DFT results

| Crystal | Symmetry | Case | Theory | ΔV/V0 [%] |
|---|---|---|---|---|
| rutile niobium dioxide | - | pressure: 12 GPa | r2SCAN | -4.179 |
| PbPtMg2 | P63/mmc, No. 194 | pressure: 1 GPa | PBEsol | -1.211 |
| MgTe (magnesium telluride) | P63/mmc, No. 194 | pressure: 2 GPa | LDA | -4.311 |
| HfZr2GeO8 | P-4m2 | at 8 GPa | PBEsol | -3.936 |
| HfSiO4 (hafnium silicate) | I41md, No. 109 | pressure: 15 GPa | r2SCAN | -5.383 |
| chalcopyrite silver gallium sulfide | - | pressure: 2 GPa | PBEsol | -2.564 |
| In2NBr | R3m, No. 160 | pressure: 4 GPa | PBEsol | -10.32 |
| GeSiC2 | R3m | at 4.5 GPa | PBE+D3(BJ) | -23.54 |
| AgSbSe2 (silver antimony selenide) | P3m1, No. 156 | pressure: 2 GPa | PBEsol | -4.404 |
| WMoO5 | I4mm, No. 107 | pressure: 10 GPa | PBE | -7.666 |
| TiW3ZrC5 | R3m, No. 160 | pressure: 12 GPa | PBEsol | -3.352 |
| Nb5CN4 | R-3m, No. 166 | pressure: 20 GPa | r2SCAN | -5.527 |
| Zn2Cd3Sn3O8 | P4mm | at 3 GPa | PBE+D3(BJ) | -10.89 |
| VPbN2 | R-3m, No. 166 | pressure: 8 GPa | PBEsol | -4.980 |
| Ti3La2Li2O10 | I4/mmm, No. 139 | pressure: 12 GPa | PBEsol | -9.271 |
| Ga2PN | P-4m2, No. 115 | pressure: 4 GPa | PBE | -3.427 |